crystal & space group & theory & result \\
\hline
ErNiGe3 & Cmmm & DFT-r2SCAN & bulk modulus B0 109 GPa \\
C13H14Br2 & P-1, No. 2 & r2SCAN+rVV10 & effective mass of holes at an angle of 8° to [01−1] 2.5 m_0; hole effective mass at 8 degrees from the direction perpendicular to the bc plane 12 m_0 \\
Hf3Pd12Ag & P4/mmm, No. 123 & DFT-r2SCAN & ratio of absorption cross-section to particle volume for a small sphere suspended in water at wavelengths of 400 to 700 nm 8.7 μm²/μm³; ratio of absorption cross-section to particle volume for a small sphere suspended in water at wavelengths of 700 to 1350 nm 4.0 μm²/μm³ \\
NiP4 & P21/c & DFT-r2SCAN & elastic tensor component C44 73.0 GPa; elastic tensor component C55 74.6 GPa; elastic tensor component C66 49.9 GPa; elastic tensor component C15 -14.3 GPa; elastic tensor component C25 1.7 GPa; elastic tensor component C35 -23.2 GPa \\
CaCdF4 & P4/mmm, No. 123 & DFT-HSE06 & computed E_gap 6.38 eV \\
Tb3NiGe2 & Pnma, No. 62 & DFT-r2SCAN & elastic tensor component C44 61.7 GPa; elastic tensor component C55 51.4 GPa; elastic tensor component C66 58.3 GPa \\
K2LaYS4 & P2/m, No. 10 & r2SCAN+rVV10 & hole effective mass mh* at 4° from [100] 0.75 m_0; hole eff. mass (b direction) 0.97 m_0; hole effective mass mh* at 4° from the (001) normal 3.7 m_0 \\
AlSe & R-3m, No. 166 & r2SCAN+rVV10 & energy offset between the first and second valence bands 1.49 eV \\